Task: estimate the r2SCAN meta-GGA result for the recoil ejection of Al from the surface of initially clean NiAl(110) surface with Cl added to a coverage of 4.3 × 10¹⁴ cm⁻² (kick along the outward normal to the Al atom, which has 6 Al-Ni, 4 Al-Al and 1 Al-Cl bonds to the surface and lies 1.92 Å below the highest atom, 0.92 nm² cell at 0 K).
Answer: mean length of its Al-Ni bonds to the surface (before the kick) 2.50 Å, mean length of its Al-Al bonds to the surface (before the kick) 2.88 Å, length of its Al-Cl bond to the surface (before the kick) 2.47 Å, Bader charge of the kicked Al (before the kick) 1.72 e, mean Bader charge of the Al bonded to it (before the kick) 1.79 e and mean Bader charge of the Cl bonded to it (before the kick) -0.76 e